hydroxylated monoclinic ZrO2(-111), with 4.5 bridging OH per nm², surface Zr atom (bonded to 6 O, and to F of the adsorbate; 1.7 Å below the adsorbate-free surface's top heavy atom; one of 3 alike) beside reacted NF3 (split into NO (with O from the slab, with no bond to the surface) and 3 × F (on Zr)), coverage 0.75 per nm² by PBEsol ΔSCF on r2SCAN+rVV10 geometries (remark: its lab check passed, but had no case like this; other products may be lower; less sure for a transition metal in a compound) -> zirconium 3d5/2 core-electron binding energy shift (ΔCEBE) from the same level in the substrate 0.24 eV